1. diamond cubic Si [Fd-3m], Te_Si-Vac_Si pair, charge +1, spin 1/2, about Cs symmetry, nucleus: Si with 4 Si at 2.35 to 2.36 Å, 5.91 Å from the atom with the most spin, mean of 2 alike: PBEsol on HSE06 geometries (remark: the isotropic part lacks core polarization) Fermi-contact hyperfine coupling a for silicon-29 -12.2 MHz, silicon-29 dipolar hyperfine coupling constant (A∥ − A_iso)/2 -1.97 MHz